DFT results

monoclinic β polymorph of Ga$_{2}$O$_{3}$ (C2/m) with Ga-site Re doping (site fraction 8.33%, dopant density 3.2×10²¹/cm³), neutral dopant in a periodic supercell, site coordinated by 6 O, undoped r2SCAN lattice parameters, without SOC by LAK on r2SCAN geometries (remark: not checked against measurements; dopant states pin the Fermi level, so the carrier count is an estimate) -> atom-projected weight of Re at the conduction band edge E$_{C}$ 10 %, CBM spin splitting (minority − majority) -0.026 eV